Simulation summary

Zn12In [C2/m], neutral Zn vacancy (site 3 of 3), 26-atom cell, In-rich by DFT-PBEsol => formation energy E$_f$ 0.30 eV
YInSe3 [P21/m], (010) surface, 8.3 Å film by DFT-PBEsol => surface energy γ 0.44 J/m²
Mo$_2$RhNi [I4/mmm, No. 139] by MACE-MPA-0 (machine-learned potential) (remark: without LO-TO splitting) => ω$_{max}$(Γ) 198 cm-1
Mg$_4$ZnGa [P4/mmm, No. 123], (110) surface plane, d$_{slab}$ = 4.6 Å by DFT-HSE06 (remark: doubtful: it includes the strain energy of another functional's geometry) => surface energy γ 0.71 J/m²
Pu$_3$Ga [Pm-3m, No. 221], (111) surface plane, d$_{slab}$ = 10.3 Å by DFT (LDA) (remark: not the ground state) => magnetization M 3.93 μB per atom
Ag$_2$In$_2$GeSe$_6$ [Cc, No. 9] by DFT-r2SCAN => theoretical widest gap in the density of states around E$_F$ 0.853 eV, theoretical gap between the highest occupied and lowest unoccupied levels 0.853 eV; vs observed: optical gap 1.59 eV (single crystal, 200 K)
AuAg$_3$ [C2/m, No. 12], (010) surface plane, d$_{slab}$ = 5.7 Å by DFT-HSE06 (remark: doubtful: it includes the strain energy of another functional's geometry) => surface energy γ 0.95 J/m²
1T-platinum ditelluride, Nb incorporated on the Pt sublattice (NbPt), x_Nb = 11.1% by r2SCAN+SOC => density of states N(E) averaged over approximately E$_F$ ± 0.4 eV 0.393 states/eV per atom
Ag$_4$SiSe$_4$ [Cm, No. 8] by r2SCAN+D3(BJ) => direction-averaged hole mass m$_h$ (harmonic mean) 1.492 m₀
HgGaTeI [P3m1, No. 156], two-dimensional crystal, 1L by HSE06+D3 (remark: doubtful) => electron affinity 3.61 eV
ZnSbI [Cmcm, No. 63], two-dimensional crystal, layer count 2 by r2SCAN+D3(BJ) => electron affinity 4.03 eV
BaSrCa$_4$P$_4$ [C2/m, No. 12] by DFT-r2SCAN (remark: doubtful) => direction-averaged hole mass m$_h$ (harmonic mean) 0.877 m₀